Computed values

Compound	Symmetry	Case	Method	Electron work function [eV]
Ti₂CoAl₃	P4/mmm, tetragonal	(110) surface plane	r2SCAN meta-GGA	4.3
Re₃TcGa₂Al₂Si₄	P4mm, tetragonal	(110) surface plane	r2SCAN meta-GGA	4.4